According to r²SCAN with HSE06 band edges, Ge on N's site in Sr5Ge2N6 (C2/c) (site 8f at 0.22 0.07 0.44) (remark: further charges may be stable) has a (3+/0) defect level above the top of the valence band of 0.80 eV, a (3+/0) defect level below the bottom of the conduction band of 1.71 eV, a (0/1−) defect level above the top of the valence band of 1.65 eV and a (0/1−) defect level below the bottom of the conduction band of 0.85 eV.

According to r²SCAN with HSE06 band edges, a Ho_La center in InLaS3 (Pnma, no. 62) (remark: 4f levels left out) has a (2+/0) defect level above the top of the valence band of 0.64 eV and a (2+/0) defect level below the bottom of the conduction band of 1.16 eV.